Calculated properties

Compound, System, Theory, Remark, Result
oxygen vacancy in amorphous gallium–zinc oxide (Ga:Zn atomic ratio 5:1), "sample #8 (174 atoms), Fermi level at the CBM, relative to ½O2", r2SCAN meta-GGA, a learned potential made the glass; not checked against measurements, formation energy at the most stable site in charge state +2 3.04 eV; formation energy at the most stable site in charge state 0 3.18 eV
second transition state for Si-N bond cleavage in the silicon nitride cluster model Si(NH2)2(OH)-NHSiH3 by H2SO4 in water, "3 further explicit waters, etchant at 1 mol/L, its parts already together, associative path; at this point: Si-O forms", ωB97M-V/SMD//B3LYP-D4, -, bond order (Wiberg) of the Si–N linkage to the departing fragment 0.76; intrinsic atomic orbital partial charge on the central silicon atom 1.80 e; IAO atomic charge on the departing N atom -1.21 e; Si-O Wiberg bond order (forming bond) 0.04